Computed values

[RPBE] interstitial O at the asymmetric 52.2° grain boundary (3 -4 0)/(2 -11 10) (Σ75) in CsCl-type RuAl, site ranked 2 of 127 from the most stable by a learned potential, 0.75 solute atoms per nm² (remark: not checked against measurements; it moved off that site as it relaxed): impurity segregation energy measured from its most stable position in bulk RuAl (negative if trapped) = -1.89 eV